## Mg3CdTe4 in P-43m, interstitial Pt, an ordered alloy
r²SCAN+rVV10 results
remark: this charge state isn't settled
nearest-neighbor Pt-Te distance (charge state +2): 2.51 Å

## α-Bi2Te3, Pt substitutional on Bi (PtBi)
HSE06 results
nearest-neighbor Pt-Te distance (charge state +1): 2.69 Å
magnitude of the Pt displacement from its lattice site for defect charge +1: 0.34 Å
nearest-neighbor Pt-Te distance (charge state -1): 2.65 Å
magnitude of the Pt displacement from its lattice site for defect charge -1: 0.25 Å